First-principles data

Si (Fd-3m) with In on 1.85% of the Si sites (9.2×10²⁰ cm⁻³), periodic array of neutral dopants, at the undoped r2SCAN lattice, no spin-orbit coupling
functional: r²SCAN
remark: not checked against measurements
Fermi level position below the VBM in a rigid-band model of the undoped host with the same number of holes: 0.286 eV
electronic density of states at EF from the undoped band structure, held rigid with the same number of valence band holes: 5.1e+21 per eV per cm³